| Crystal | Method | Result |
|---|---|---|
| TiC/1.8-nm HfO2/0.74-nm SiO2 with 1 cap-plane Al, 2 oxygen-plane N and 4 contact-plane Hf atoms | drift-diffusion with the PBEsol barrier (HSE06 oxide band edges) | gate-source threshold voltage 0.0497 V; channel charge density 9.89 10¹²/cm² |
| TiN deposited on a bilayer of 1.8-nm-thick HfO2 atop 0.7-nm-thick SiO2 | Our DFT code (LDA) | gate-source threshold voltage -0.399 V; log10 of the gate leakage current density -0.956 A/cm²; channel charge density 18.1 10¹²/cm²; effective work function of the gate electrode (Φm,eff) 3.81 eV; work of separation W_sep 3.40 J/m² |
| MoC/2.5 nm HfO2/0.7 nm SiO2 gate stack (cap plane: 2 Sc, contact plane: 1 Nb) | drift-diffusion with the PBEsol/HSE06 barrier | gate-source threshold voltage 0.259 V; channel charge density 5.89 10¹²/cm² |
| gate stack of WC, 2.6 nm of HfO2 and 0.4 nm of interfacial SiO2 with 1 yttrium atom(s) incorporated in the cap plane and 2 nitrogen atom(s) in the oxygen plane | drift-diffusion with the PBEsol/HSE06 barrier | gate-source threshold voltage 0.293 V |
| TaC/HfO2 (2.5 nm)/SiO2 (0.5 nm) with 3 N in the oxygen plane and 4 Ru in the contact plane | VASP (PBE) | gate-source threshold voltage 0.564 V; log10 of the gate leakage current density -7.50 A/cm²; effective work function of the gate electrode (Φm,eff) 4.77 eV |
| HfN-gated stack (high-k: 2.2 nm HfO2, IL: 0.7 nm SiO2) with the O plane co-doped with 1 C and 2 N | drift-diffusion with the PBEsol/HSE06 barrier | gate-source threshold voltage -0.0352 V |